First-principles data

## R-3m CsICl2(01-12) on P63mc ZnO(10-10)
r²SCAN+rVV10 results
work of separation per unit area: 0.525 J m-2
shortest nearest-neighbor distance across the interface: 2.38 Å
interface dipole: -0.220 eV

## PrScO3(101)/Ge(100) interface, fit 3
r²SCAN+rVV10 results
work of separation per unit area: 1.61 J m-2
shortest nearest-neighbor distance across the interface: 1.84 Å
interface dipole: -1.94 eV

## NiAl(110) on MgAl2O4(001) (spinel structure)
r²SCAN+rVV10 results
remark: this method failed a lab check: a work of adhesion's change between two substrates
interface separation energy: 0.590 J m-2
work of adhesion (capped at twice the metal surface energy): 0.586 J m-2
Young's contact angle: 135 deg

## SrTiO3(100)/As2Te3(100) interface
r²SCAN+rVV10 results
work of separation per unit area: 0.291 J m-2
shortest nearest-neighbor distance across the interface: 2.91 Å
interface dipole: 0.470 eV

## P42/mnm MoO2(100) on Cmcm TaB(010), fit 2
r²SCAN+rVV10 results
work of separation per unit area: 3.90 J m-2
shortest nearest-neighbor distance across the interface: 2.00 Å
work function of the film minus that of the substrate: 1.88 eV

## film of Sb(0001) on TiO2-terminated BaTiO3(001) (cubic perovskite type)
r²SCAN+rVV10 results
remark: this method failed a lab check: a work of adhesion's change between two substrates
interface separation energy: 0.530 J m-2
work of adhesion (capped at twice the metal surface energy): 0.530 J m-2

## Ti5Al2C3(0001)/Cu(111) interface, fit 2
r²SCAN+rVV10 results
work of separation per unit area: 4.29 J m-2
shortest nearest-neighbor distance across the interface: 2.50 Å
work function of the film minus that of the substrate: -0.0863 eV

## Ba3P4(110)/PbS(100) interface
r²SCAN+rVV10 results
work of separation per unit area: 0.626 J m-2
shortest nearest-neighbor distance across the interface: 2.80 Å
interface dipole: -1.17 eV

## CdCN2(11-20)/ThSiO4(100) interface, fit 2
r²SCAN+rVV10 results
work of separation per unit area: 1.05 J m-2
shortest nearest-neighbor distance across the interface: 2.17 Å
interface dipole: -0.683 eV

## P42/nmc HfO2(100) on Fd-3m Lu2Sn2O7(110)
r²SCAN+rVV10 results
work of separation per unit area: 2.05 J m-2
shortest nearest-neighbor distance across the interface: 2.02 Å
interface dipole: -0.122 eV

## MgTe(11-20)/zinc-blende BN(110) interface
r²SCAN+rVV10 results
work of separation per unit area: 0.247 J m-2
shortest nearest-neighbor distance across the interface: 2.28 Å
interface dipole: 0.178 eV

## V3S(110)/BaMgF4(010) interface
r²SCAN+rVV10 results
remark: this method failed a lab check: work of separation
work of separation per unit area: 0.635 J m-2

## Ni(100)/LiBr(100) interface
r²SCAN+rVV10 results
remark: this method failed a lab check: work of separation
work of separation per unit area: 0.644 J m-2

## YNi2(111)/Cu(111) interface
r²SCAN+rVV10 results
work of separation per unit area: 3.14 J m-2
shortest nearest-neighbor distance across the interface: 2.49 Å
work function of the film minus that of the substrate: -1.22 eV

## SnS(100)/InI(001) interface
r²SCAN+rVV10 results
work of separation per unit area: 0.357 J m-2
shortest nearest-neighbor distance across the interface: 3.28 Å
interface dipole: -0.308 eV

## ThN(111)/Ru(0001) interface, fit 2
r²SCAN+rVV10 results
work of separation per unit area: 4.32 J m-2
shortest nearest-neighbor distance across the interface: 2.68 Å
work function of the film minus that of the substrate: -1.44 eV